Calculated properties

Zn2Sn2NAs3 (space group P1) | PET-OMat-S (machine-learned potential) | atomic volume: 22 Å^3/atom
In2AlGa2P3S3 (space group Pmm2) | PET-MAD-S 1.6 (machine-learned potential) | atomic volume: 23 Å^3/atom
Mg4Mo3WN8 (space group Imm2) | SevenNet-0 (machine-learned potential) | atomic volume: 10 Å^3/atom
Ta-Ti-In compound Ta3Ti3In2 (space group I4mm) | r2SCAN+rVV10+SOC | atomic volume: 18 Å^3/atom